Computed values

free-standing (100) slab of polar orthorhombic (Pca21) HfO$_2$ with 4 cation layers, uncapped clean surfaces, c-axis polar by r2SCAN+rVV10 (remark: not checked against measurements) -> mid-film polar off-centering as a proportion of bulk, measured along the bulk off-centering direction 53 %, absolute in-plane polar displacement of the cations with respect to the anions at mid-film 0.163 Å, size of the out-of-plane polar shift between the cation and anion sublattices in the middle of the film 0.000 Å